First-principles data

- C8H20AsLiO4 (C2/c), at 12 GPa: PBEsol+D3(BJ) net magnetic moment μ 0.06 μB/atom
- Ca1 Co1 P2 Rh4 (Immm): HSE06 calculated band gap 0.00 eV
- La2 Ni1 Pd1 Zn1 (Imm2): MACE-MPA-0 (machine-learned potential) volume 22.1 Å3/atom
- Sn1 V4 W4 (Imm2), at 2 GPa: PBEsol DOS within ~0.2 eV of EF 0.950 states/eV per atom